Within rev-vdW-DF2, a single Rh adatom on monolayer WS2 (unreacted with the surface) (remark: the same calculation in r2SCAN+rVV10 missed its lab check) is found to have a binding energy relative to the free atom (positive = bound) of 2.99 eV.
Within ωB97M-V//ωB97X-D3(BJ), gaseous Ni(tmeda)(SiH3)Cl (tmeda: tetramethylethylenediamine) is found to have an E(triplet) − E(singlet) of 4.5 kJ/mol.
Within harmonic transition-state theory on rev-vdW-DF2, scission of surface-bound Ru(PF2)2(PF3)2 into surface-bound Ru(PF2)2(PF3) and PF3 on Ru(0001) (remark: this method missed its lab check on barriers) is found to have a log10 k_fwd (s⁻¹) at 200 °C of 5.7, a log10 k_fwd (s⁻¹) at 300 °C of 6.9 and a log10 k_fwd (s⁻¹) at 400 °C of 7.7.
gaseous SiH3(NCO) (name: (isocyanato)silane) was studied in ωB97X-D3(BJ), where its vibrational zero-point energy equals 1.057 eV and its max. harmonic vib. freq. equals 2420 cm-1.
The etch step (*O)Si(OH)3 + H3PO4(g) → *OH + Si(OH)3(OPO(OH)2)(g) (H3PO4 breaking the last Si-O back bond; once the site has reacted with 1 H2O) on OH-terminated α-quartz SiO2(0001) (geminal silanols, 9.7 OH/nm²) (1.44 nm² cell) was studied in HSE06-D3(BJ)//r2SCAN+rVV10 with a CCSD(T) cluster correction (remark: not checked against measurements), where its E_ads = E(surface + reactant) − E(surface) − E(reactant) equals -1.15 eV, its energy of reaction for infinitely separated reactants and products equals 0.57 eV, its energy of the adsorbed products relative to the separated reactants equals -0.87 eV and its desorption energy E_des of the volatile product equals 1.45 eV.
Within RPBE on r2SCAN geometries, Ru on Zr's site in Zr (P63/mmc) (remark: not checked against measurements) is found to have a heat of solution of Ru from bulk ruthenium of 0.12 eV.
An O atom (bonded to 3 In and 1 Zn; 2.92 Å from the defect) at interstitial H (charge -1; as a hydroxyl; nearest metals In at 2.3 Å, In at 2.5 Å, Zn at 2.5 Å, In at 2.6 Å and In at 2.8 Å) in amorphous multicomponent oxide with In, Ga and Zn cations in a mole ratio of 4:2:3 was studied in LAK on r2SCAN geometries (remark: such values missed their lab check; a learned potential made the glass; metals trap two of the electrons, and in HSE06 such forms are almost never as stable as charge +1), where its ¹⁷O quadrupole coupling constant (C_Q) equals 1.79 MHz.
Within r2SCAN+rVV10//rev-vdW-DF2, the reaction NiHCl* + H* → NiCl* + H2* on the Al/Ni-terminated NiAl(110) surface (remark: the same calculation in rev-vdW-DF2 missed its lab check) is found to have an activation energy relative to the separately adsorbed reactants of 1.29 eV.
Within DFT-LDA, In-Gd co-doped wurtzite AlN with 4.17% In and 4.17% Gd on the cation sites (stress-free, one quasi-random Al44In2Gd2N48 cell) (remark: the same calculation in r2SCAN+rVV10 missed its lab check) is found to have an εxx^∞ (x ⊥ c) of 4.75 and an extraordinary component of the high-frequency dielectric tensor, E ∥ c of 4.94.
Within HSE06-D3(BJ)//r2SCAN+rVV10, the reaction O-Hf(C5H5)(NMe2)2* + H2O → O-Hf(C5H5)(NMe2)(OH)* + HNMe2 (co-reactant's ligand exchange; following O-H* + HfCp(NMe2)3 → O-Hf(C5H5)(NMe2)2* + HNMe2; the grafted Hf is bonded to one O and one OH of the surface) on hydroxylated hexagonal-phase La2O3 (0001) (OH coverage = 10.0 nm⁻²) (1.20 nm² cell) (remark: not checked against measurements; includes a rearrangement after desorption; other bonds change too) is found to have a desorption energy of the gas-phase product of -0.78 eV.
an isolated neutral Cl–Nb atom pair (lowest electronic state found, relative to the separate atoms) was studied in scalar-relativistic MP2 (remark: not checked against measurements), where its interaction potential at an internuclear distance of 0.8 Å equals 293.6 eV, its interaction potential at an internuclear distance of 0.9 Å equals 186.6 eV, its interaction potential at an internuclear distance of 1 Å equals 117.2 eV, its interaction potential at an internuclear distance of 1.1 Å equals 75.31 eV, its interaction potential at an internuclear distance of 1.2 Å equals 49.09 eV and its interaction potential at an internuclear distance of 1.3 Å equals 30.62 eV.
wurtzite-type AlN with scandium substituted on 8.33% of the cation sites ((0001) film at -3% biaxial strain, one quasi-random Al44Sc4N48 cell) was studied in r2SCAN+rVV10, where its average Z*_Born(Al) for directions perpendicular to c equals 2.54 e, its average cc component of the Born effective charge tensor of Al equals 2.68 e, its average Z*_Born(Sc) for directions perpendicular to c equals 3.00 e, its average cc component of the Born effective charge tensor of Sc equals 3.09 e, its average Z*_Born(N) for directions perpendicular to c equals -2.58 e and its average cc component of the Born effective charge tensor of N equals -2.71 e.